Formula; System; Functional; Remark; Number of cleaved back bonds in the supercell
diamond(111), with one H on each top C atom, after adsorbing 13.7 H per nm²; 0.88 nm² slab cell; r²SCAN+rVV10; a rebuilt layer, which a real surface needn't reach; 34
fluorinated rutile GeO2(110), with 5.6 terminal F and 5.6 bridging F per nm², after adsorbing 7.5 HF per nm²; 1.07 nm² cell; r²SCAN+rVV10; "a rebuilt layer, which a real surface needn't reach; sensitive to the slab's thickness"; 14
N-adsorbed Rh(100) (θ = 13.9 N/nm², initially adsorbate-free surface); 1.15 nm² slab cell; r²SCAN+rVV10; "a rebuilt layer, which a real surface needn't reach; its electronic state is in doubt; r2SCAN+rVV10's magnetism here may be an artefact"; 20
Cl-substituted H/4H-SiC(000-1) (one H atop each outermost C, 6.1 H per nm² replaced); 0.98 nm² slab cell; r²SCAN+rVV10; on the hexagonally stacked one of this polytype's two terraces; 0
initially bare rutile SnO2(110), after replacing 3.1 O per nm² by 2 F each; 1.29 nm² cell; r²SCAN+rVV10; sensitive to the slab's thickness; 0